Simulation summary

At the DFT (r2SCAN) level, MgRh2Ir in Imm2 shows a Re(ε) at 633 nm of -9.7 and an imaginary permittivity ε″ at 633 nm of 33.